## amorphous multicomponent oxide with In, Ga and Zn cations in a mole ratio of 2:3:1, Ga atom (with a share of the trapped electrons; neighbours O at 1.88, 1.90 and 2.02 Å; nearest metal Ga at 2.44 Å; 1.7 Å from the defect) at an O vacancy (charge 0; the missing O was bonded to 2 Ga and 1 Zn; nearest metals Ga at 1.6 Å, Ga at 1.7 Å, Zn at 2.7 Å, Ga at 3.4 Å and Zn at 3.5 Å)
r2SCAN results
remark: not checked against measurements; a learned potential made the glass; with the core hole its sign may differ
initial-state Ga 1s binding-energy shift (relative to its element's mean in the defect-free film): 0.47 eV
initial-state Ga 1s binding-energy shift (relative to the same atom without the defect): 0.06 eV

## amorphous ternary oxide containing gallium and zinc in a mole ratio of 2 to 1, Ga atom (bonded to 4 O; 3.09 Å from the defect) at an O vacancy holding one H (charge -1; as H on metal; the missing O was bonded to 3 Ga; nearest metals Ga at 1.7 Å, Ga at 1.8 Å, Ga at 2.2 Å, Zn at 2.9 Å and Ga at 3.1 Å)
r2SCAN results
remark: not checked against measurements; a learned potential made the glass; metals trap two of the electrons; without the cell's charged background, about 0.2 eV higher per unit of positive charge; with the core hole its sign may differ
initial-state Ga 1s binding-energy shift (relative to its element's mean in the defect-free film): -0.10 eV
initial-state Ga 1s binding-energy shift (relative to the same atom without the defect): -0.18 eV

## amorphous ternary oxide containing indium and gallium in a mole ratio of 1 to 5, Ga atom (neighbours O at 1.86, 1.89, 1.91, 2.03 and 2.08 Å; nearest metal Ga at 3.03 Å; 2.99 Å from the defect) at an O vacancy (charge +2; the missing O was bonded to 3 Ga; nearest metals Ga at 1.9 Å, Ga at 2.2 Å, Ga at 2.8 Å, Ga at 3.0 Å and Ga at 3.3 Å)
r2SCAN results
remark: not checked against measurements; a learned potential made the glass; includes a lasting rearrangement of the glass; without the cell's charged background, about 0.2 eV higher per unit of positive charge; with the core hole its sign may differ
initial-state Ga 1s binding-energy shift (relative to its element's mean in the defect-free film): -0.78 eV
initial-state Ga 1s binding-energy shift (relative to the same atom without the defect): -0.60 eV

## amorphous multicomponent oxide with In, Ga and Zn cations in a mole ratio of 1:4:1, Ga atom (bonded to 4 O; 3.34 Å from the defect) at interstitial H (charge -1; as H on metal; nearest metals Ga at 1.7 Å, Zn at 1.9 Å, Zn at 2.6 Å, Ga at 3.1 Å and Ga at 3.3 Å)
r2SCAN results
remark: not checked against measurements; a learned potential made the glass; usually not the lowest form at this charge; without the cell's charged background, about 0.2 eV higher per unit of positive charge; with the core hole its sign may differ
initial-state Ga 1s binding-energy shift (relative to its element's mean in the defect-free film): 0.29 eV
initial-state Ga 1s binding-energy shift (relative to the same atom without the defect): 0.17 eV

## amorphous ternary oxide containing gallium and zinc in a mole ratio of 5 to 1, Ga atom (bonded to 4 O; 2.71 Å from the defect) at an O vacancy holding two H (charge 0; as two H on metals; the missing O was bonded to 3 Ga; nearest metals Ga at 1.7 Å, Ga at 1.9 Å, Ga at 2.1 Å, Zn at 2.9 Å and Ga at 3.0 Å)
r2SCAN results
remark: not checked against measurements; a learned potential made the glass; with the core hole its sign may differ
initial-state Ga 1s binding-energy shift (relative to its element's mean in the defect-free film): -0.14 eV
initial-state Ga 1s binding-energy shift (relative to the same atom without the defect): 0.04 eV

## Ga2O3 in the amorphous state, Ga atom (bonded to 4 O; 3.45 Å from the defect) at interstitial H (charge +1; as a hydroxyl; nearest metals Ga at 2.4 Å, Ga at 2.4 Å, Ga at 2.5 Å, Ga at 2.5 Å and Ga at 2.6 Å)
r2SCAN results
remark: not checked against measurements; a learned potential made the glass; without the cell's charged background, about 0.2 eV higher per unit of positive charge; with the core hole its sign may differ
initial-state Ga 1s binding-energy shift (relative to its element's mean in the defect-free film): 0.07 eV
initial-state Ga 1s binding-energy shift (relative to the same atom without the defect): 0.12 eV

## amorphous ternary oxide containing indium and gallium in a mole ratio of 1 to 2, Ga atom (bonded to 4 O; 3.10 Å from the defect) at interstitial H (charge +1; as a hydroxyl; nearest metals Ga at 2.5 Å, In at 2.6 Å, Ga at 2.6 Å, In at 2.7 Å and In at 2.9 Å)
r2SCAN results
remark: not checked against measurements; a learned potential made the glass; without the cell's charged background, about 0.2 eV higher per unit of positive charge; with the core hole its sign may differ
initial-state Ga 1s binding-energy shift (relative to its element's mean in the defect-free film): 0.44 eV
initial-state Ga 1s binding-energy shift (relative to the same atom without the defect): 0.09 eV

## amorphous Ga-Zn oxide (Ga:Zn = 1:1), Ga atom (bonded to 5 O; 2.95 Å from the defect) at an O vacancy with one H 4.0 Å away (charge -1; as H on metal; the missing O was bonded to 2 Ga and 2 Zn; the metals nearest to the vacant site are Ga at 1.3 Å, Zn at 1.8 Å, Zn at 2.1 Å, Zn at 3.2 Å and Zn at 3.4 Å)
r2SCAN results
remark: not checked against measurements; a learned potential made the glass; metals trap two of the electrons; without the cell's charged background, about 0.2 eV higher per unit of positive charge; with the core hole its sign may differ
initial-state Ga 1s binding-energy shift (relative to its element's mean in the defect-free film): -0.38 eV
initial-state Ga 1s binding-energy shift (relative to the same atom without the defect): -0.04 eV